Calculations on a PdBaP(11-20) slab (P-6m2, no. 187) (10.4 Å thick layer) with HSE yield a computed energy gap of 0.0 eV.

Calculations on a Hg5BeTe6(010) slab (Cm, no. 8) (20.2 Å thick layer) with r²SCAN yield a CBM depth below vacuum of 4.5 eV.

With r²SCAN, we obtain for an Al4NiRh2(0001) slab (R-3m, no. 166) (13.3 Å thick layer) an E_surf of 1.6 J/m².

Calculations on AlY2LaO6 (R3, no. 146) with SevenNet-l3i5+D3(BJ) (machine-learned potential) yield a shear modulus (VRH average) of 63.91 GPa, a modulus of elasticity (Hill average) of 167.7 GPa, a c11 of 281.8 GPa, a c12 of 121.0 GPa, a c13 of 85.11 GPa and a c33 of 215.2 GPa.

With r²SCAN, we obtain for Cd substituting for Li in Li2O (Fm-3m) (3.85% Cd) a total spin magnetic moment of the cell of 1 μ_B and a maximum spin magnetic moment on a single atom of 0.154 μ_B.

With LDA, we obtain for an AlPd2Zr2Sb(110) slab (I-42d, no. 122) (11.0 Å thick layer) (remark: doubtful: it includes the strain energy of another functional's geometry) an E_surf of 1.9 J/m².

Calculations on Sn substituting for V (site 2 of 2) in Zr3V3C (Fd-3m) (1 in 12) with r²SCAN yield a lattice parameter a of 12.28 Å, an average nearest-neighbor distance at the 6-coordinate dopant site of 2.761 Å and a change in average atomic volume of 1.588 %.

With r²SCAN, we obtain for Ti substituting for Mn in a sheet of MnAsSe4 (16.7% Ti) a workfunction of 5.6 eV.